{"formula": "AlZnZr2", "sg": "I4/mmm", "xc": "r2SCAN meta-GGA", "abs. cross section per particle volume (small sphere in water, 400–700 nm) [μm²/μm³]": 15, "abs. cross section per particle volume (small sphere in water, 700–1350 nm) [μm²/μm³]": 6.2}
{"formula": "La8AgGa2", "sg": "C2/m", "xc": "r2SCAN meta-GGA", "abs. cross section per particle volume (small sphere in water, 400–700 nm) [μm²/μm³]": 16, "abs. cross section per particle volume (small sphere in water, 700–1350 nm) [μm²/μm³]": 3.9}
{"formula": "Y2ScPtGa3Ge2", "sg": "Amm2", "xc": "r2SCAN meta-GGA", "abs. cross section per particle volume (small sphere in water, 400–700 nm) [μm²/μm³]": 11, "abs. cross section per particle volume (small sphere in water, 700–1350 nm) [μm²/μm³]": 4.1}
{"formula": "Ga2FeTi6", "sg": "P-62m", "xc": "r2SCAN meta-GGA", "abs. cross section per particle volume (small sphere in water, 400–700 nm) [μm²/μm³]": 12, "abs. cross section per particle volume (small sphere in water, 700–1350 nm) [μm²/μm³]": 5.2}
{"formula": "Mn3S4", "sg": "Fd-3m", "xc": "r2SCAN meta-GGA", "abs. cross section per particle volume (small sphere in water, 400–700 nm) [μm²/μm³]": 14, "abs. cross section per particle volume (small sphere in water, 700–1350 nm) [μm²/μm³]": 13}
{"formula": "ScNbRh6", "sg": "P-6m2", "xc": "r2SCAN meta-GGA", "abs. cross section per particle volume (small sphere in water, 400–700 nm) [μm²/μm³]": 7.6, "abs. cross section per particle volume (small sphere in water, 700–1350 nm) [μm²/μm³]": 3.8}
{"formula": "La2RuIr3Si4", "sg": "P-4m2", "xc": "r2SCAN meta-GGA", "abs. cross section per particle volume (small sphere in water, 400–700 nm) [μm²/μm³]": 16, "abs. cross section per particle volume (small sphere in water, 700–1350 nm) [μm²/μm³]": 6.4}
{"formula": "cubic rhenium(VI) oxide", "xc": "r2SCAN meta-GGA", "abs. cross section per particle volume (small sphere in water, 400–700 nm) [μm²/μm³]": 40, "abs. cross section per particle volume (small sphere in water, 700–1350 nm) [μm²/μm³]": 4.3}
{"formula": "AlPtIrTi", "sg": "I-4m2", "xc": "r2SCAN meta-GGA", "abs. cross section per particle volume (small sphere in water, 400–700 nm) [μm²/μm³]": 8.0, "abs. cross section per particle volume (small sphere in water, 700–1350 nm) [μm²/μm³]": 3.7}
{"formula": "BaGe5", "sg": "Imma", "xc": "r2SCAN meta-GGA", "abs. cross section per particle volume (small sphere in water, 400–700 nm) [μm²/μm³]": 9.0, "abs. cross section per particle volume (small sphere in water, 700–1350 nm) [μm²/μm³]": 2.9}
{"formula": "PtCo2Hf8", "sg": "C2/m", "xc": "r2SCAN meta-GGA", "abs. cross section per particle volume (small sphere in water, 400–700 nm) [μm²/μm³]": 13, "abs. cross section per particle volume (small sphere in water, 700–1350 nm) [μm²/μm³]": 4.2}
{"formula": "Al6PtLa", "sg": "P4/mmm", "xc": "r2SCAN meta-GGA", "abs. cross section per particle volume (small sphere in water, 400–700 nm) [μm²/μm³]": 13, "abs. cross section per particle volume (small sphere in water, 700–1350 nm) [μm²/μm³]": 5.0}